{"formula": "Ni2Mn2O8H3", "sg": "P1, No. 1", "xc": "r2SCAN+rVV10", "density [g/cm³]": 5.13, "energy above competing phases [meV/atom]": 24, "cohesive energy [eV/atom]": 4.61, "states at Fermi level [per eV per atom]": 0.07}
{"formula": "Hf2FeSi2", "sg": "C2/m", "xc": "r2SCAN", "density [g/cm³]": 9.95, "cohesive energy [eV/atom]": 6.09, "states at Fermi level [per eV per atom]": 0.45}
{"formula": "GaCsBr3", "sg": "Fm-3m, No. 225", "xc": "HSE06", "theoretical least direct gap [eV]": 1.88}
{"formula": "CuLiO", "sg": "I4/mmm, No. 139", "xc": "DD-r2SCANH with spin-orbit coupling", "excess of the least direct gap over the band gap by DD-r2SCANH [eV]": 0.62}